Calculated properties

the reaction Ru(cymene)(chd)* → Ru(cyclo[CH2CHCHCHCHCH])(cymene)* + H* on Ru(0001) precovered with 3.8 NH per nm², 1.59 nm² cell, chd: 1,3-cyclohexadiene, cymene: p-cymene; harmonic transition-state theory on r²SCAN+rVV10//rev-vdW-DF2 (remark: the same calculation in rev-vdW-DF2 missed its lab check on clean surfaces' barriers; may be too fast, as any rise to the separated fragments isn't counted); base-10 logarithm of the forward reaction rate constant in s⁻¹ at 200 °C 6.9; base-10 logarithm of the forward reaction rate constant in s⁻¹ at 300 °C 8.0; base-10 logarithm of the forward reaction rate constant in s⁻¹ at 400 °C 8.7